Simulation summary

Within r2SCAN, Nb3CoC4 (Pm-3m) is found to have a density of 7.426 g/cm³, a mean distance to the nearest neighbour of 2.209 Å, a lattice constant a of 4.418 Å, a mean distance from Nb to its 6 nearest neighbours of 2.209 Å and a mean distance from Co to its 6 nearest neighbours of 2.209 Å.
The (110) surface of Ru2PtCuAl2 (P4/mmm) (6.4 Å film) was studied in r2SCAN+rVV10+SOC, where its calculated band gap equals 0.00 eV.
Within HSE06, MoPt2SiGe2 (Pmc21) is found to have a density of states within about 0.4 eV of the Fermi level of 0.182 states/eV per atom.
Within PET-OMat-S (machine-learned potential), Hf$_2$ScRh$_2$In$_3$ (Ama2, no. 40) is found to have a bulk modulus of 108 GPa.
In replacing Hg in HgSe (P4$_2$/mnm, no. 136) (1 out of 16) was studied in PBEsol+D3(BJ) (remark: doubtful: it includes the strain energy of another functional's geometry), where its substitution energy equals -0.15 eV.
Within PBEsol, CoNi$_5$Ga$_2$ (I4/mmm, no. 139) is found to have an elastic Debye temperature of 445.4 K.
Within r2SCAN, Si replacing C in MoMnGaC (P6$_3$mc, no. 186) (1 out of 8) is found to have a density of states within about 0.4 eV of the Fermi level of 0.437 states/eV per atom, a spin polarisation near the Fermi level of -18.32 %, a net spin moment of the cell of 16.86 μB and a largest spin moment on one atom of 2.985 μB.
TaNbMoAl$_9$ (Fmm2, no. 42) was studied in rev-vdW-DF2, where its density of states within about 0.4 eV of the Fermi level equals 0.324 states/eV per atom.